| formula | symmetry | functional | highest longitudinal piezoelectric constant e [C/m²] | maximum d_33 over all directions [pC/N] | maximum shear piezoelectric charge constant [pC/N] | magnitude of the piezoelectric charge constant under hydrostatic pressure [pC/N] | largest longitudinal open-circuit electric field per unit uniaxial stress [mV m/N] | maximum k_t² [%] |
|---|---|---|---|---|---|---|---|---|
| half-Heusler HfCoBi | F-43m | r²SCAN | 0.75 | 6.2 | 10.7 | 0.0 | 25.4 | 1.1 |